DFT results

compound, symmetry, system, theory, remark, ΔE_sub [eV]
BiAsSe, Pnma, "Te substituting for As, 1 in 8", HSE06, doubtful: it includes the strain energy of another functional's geometry, 0.19
Ti5O9, P-1, "Mg substituting for Ti (site 1 of 6), 1 in 10", r2SCAN+rVV10, doubtful: it includes the strain energy of another functional's geometry, 0.10
stannite copper cadmium germanium selenide, -, "boron replacing germanium, 1 out of 8", r2SCAN+SOC, doubtful: it includes the strain energy of another functional's geometry, 0.79
Hg2SiTe4, "I-4, tetragonal", "gallium replacing silicon, 1 out of 5", BEEF-vdW, doubtful: it includes the strain energy of another functional's geometry, -0.20
Ba2SiTe4, "P21/m, monoclinic", "lanthanum replacing barium (site 2 of 2), 1 out of 8", LDA, -, 0.87
Sc5Pt4Sn, P4/mmm, "Ti substituting for Sc (site 3 of 3), 1 in 20", r²SCAN, doubtful, 1.12
Fr2CdSe2, "Ibam, orthorhombic", "mercury replacing cadmium, 1 out of 6", r2SCAN+D4, doubtful: it includes the strain energy of another functional's geometry, 0.94
Ag2CdSiSe2Te2, Fmm2, "Bi substituting for Te, 1 in 8", LDA, doubtful: it includes the strain energy of another functional's geometry, 1.08
Mg2TaN3, "C2/m, monoclinic", "tin replacing tantalum, 1 out of 6", HSE06, doubtful: it includes the strain energy of another functional's geometry, 6.54
B-tantalum pentoxide, -, "antimony replacing tantalum, 1 out of 8", LDA, doubtful: it includes the strain energy of another functional's geometry, 5.23
Ga4Al3P7, "Imm2, orthorhombic", "tin replacing gallium (site 1 of 2), 1 out of 8", MACE-MPA-0 (machine-learned potential), -, 1.05
ScTi5N6, C2/m, "C substituting for N (site 2 of 2), 1 in 24", r²SCAN, -, 1.73
AgCuHgSnS4, "I-4, tetragonal", "indium replacing tin, 1 out of 4", r2SCAN+D3(BJ)+SOC, doubtful: it includes the strain energy of another functional's geometry, -0.30
Sr5Au2Ag, "Fmmm, orthorhombic", "nickel replacing gold, 1 out of 8", optB86b-vdW, doubtful: it includes the strain energy of another functional's geometry, 1.71
Na2RaAs2, "I4/mmm, tetragonal", "phosphorus replacing arsenic, 1 out of 18", PBEsol, -, 0.16
diamond-cubic Ge, Fd-3m, "Zn substituting for Ge, 1 in 54", PBEsol, doubtful, 0.74